Calculated properties

compound & symmetry & case & functional & remark & change in work of separation per Sn solute atom vs. the undoped crystal, without surface relaxation [eV] & maximum traction under rigid separation [GPa] & relative change in peak traction with respect to the pure crystal [%] \\
\hline
cubic germanium & Fd$\bar{3}$m & cleavage through a sheet of Sn on Ge sites in the (111) plane, 1.79 Sn per nm² or 1 per 4 primitive cells of the plane, neutral cell, cut between atomic planes 2.46 Å apart & r²SCAN & not checked against measurements & -0.19 & 16.3 & -2.8 \\
cubic iron & Im$\bar{3}$m & cleavage through a sheet of Sn on Fe sites in the (100) plane, 3.22 Sn per nm² or 1 per 4 primitive cells of the plane, neutral cell, cut between atomic planes 1.39 Å apart & PBEsol & not checked against measurements & -2.10 & 33.6 & -18.0 \\